First-principles data

According to PBEsol on HSE06 bands, holes in 3R-MoS2 (R3m) (remark: The mobility isn't shown to be converged with the carriers' mesh of wavevectors) has an effective density of states N_eff at 300 K of 1.5 ×10¹⁹ per cm³, a S (model, 1e18 cm⁻³, 300 K) of 410 uV/K, a modeled (S²σ)_max at 300 K of 25 μW/(cm K²), an electronic contribution to the dielectric constant of 10.8 and a total dielectric constant (electronic + ionic) of 11.0.